Computed values

According to GGA-PBEsol, NbTaMo2 [Cmmm] has an incompressibility of 238 GPa.

According to GGA-PBEsol, Ga₂AsN [No. 115] has an incompressibility of 105 GPa.

At the GGA-PBEsol level, kotulskite (PdTe) [P63/mmc] shows an incompressibility of 116 GPa.

Experimentally, Ru (P63/mmc) at ambient pressure has a bulk modulus of 320.8 GPa (300 K). According to GGA-PBEsol, hcp Ru [P63/mmc] (at 3 GPa) has an incompressibility of 365 GPa.

At the GGA-PBEsol level, TcSi [No. 198] shows an incompressibility of 248 GPa.

According to GGA-PBEsol, Mg₄PbSi [No. 123] has an incompressibility of 47 GPa.

At the PET-OMAD-S (machine-learned potential) level, ordered In₀.₂₅Ga₀.₂₅Al₀.₅P [No. 111] shows an incompressibility of 77 GPa.

At the PET-MAD-S 1.6 (machine-learned potential) level, AuCuSn2 [P-3m1] shows an incompressibility of 83 GPa.